First-principles data

La6TcCl10 in P1; r2SCAN+rVV10; E_f: -2.28 eV/atom
Cs2RbNp2O7 in P21; r2SCAN; E_f: -2.80 eV/atom
PtHg2 in P4/mmm; PBE0; E_f: -0.21 eV/atom; vs observed: formation enthalpy = -5.5 kcal/mol
Rb8Br3Cl4 in C2/m; r2SCAN+rVV10; E_f: -1.98 eV/atom